Calculated properties

Compound  Symmetry  Case  Theory  Result
Mg2YPd3  P4/mmm  point defect V_{Y}^{×}, 24-atom supercell, elemental reference states  MACE-MPA-0 (machine-learned potential)  formation energy E_f 2.55 eV
NaCd2InS4  I-42m  -  mBEEF  median ħω of optical transitions 6.606 eV